Simulation summary

A neutral P vacancy (V_P) in cubic AlP (54-atom simulation cell) was studied in DFT (LDA) (remark: doubtful: the moment doesn't fit the electron count, so bands are partly filled on this k-mesh), where its total magnetization of the cell equals 0.750 μB and its maximum atom-resolved spin moment equals 0.105 μB.